Zn2InAlO5 (P63/mmc, no. 194), +1% biaxial strain in the (0001) plane / r2SCAN+rVV10 / volume: 11.4 Å³/atom
AlB5P6 (Amm2, no. 38) / optB86b-vdW / density of states within about 0.4 eV of the Fermi level: 0.063 states/eV per atom